DFT results

| Formula | Space group | Functional | Bulk modulus [GPa] |
|---|---|---|---|
| K1 Nb1 O6 Sb1 Sr1 | F-43m | MACE-MPA-0 (machine-learned potential) | 98 |
| rocksalt ScAs | - | r2SCAN meta-GGA | 92 |